Calculated properties

trigonal RuCu₃Al₆ (P3m1), Pb_{Al} (site 1 of 6), 1 out of 18 by OFR2 (remark: doubtful: it includes the strain energy of another functional's geometry) → substitution energy 1.73 eV
4H(a)-TaSe₂, Sb_{Se} (site 3 of 4), 1 out of 24 by rVV10 → density of electronic states g(E) within roughly 0.4 eV on either side of the Fermi level 0.722 states/eV per atom
orthorhombic Ti₃NbMn₄ (Pmmm), Cd_{Mn} (next to 4 Nb and 4 Ti), 12.5% Cd-doped by TM → density of electronic states g(E) within roughly 0.4 eV on either side of the Fermi level 0.860 states/eV per atom, degree of spin polarisation around E_F -22.30 %, max. atomic spin moment m_s 0.478 μ_B
tetragonal PH₄I (P4/nmm), free-standing 2D crystal, 1L by vdW-DF-C09 → cleavage energy 0.70 J/m2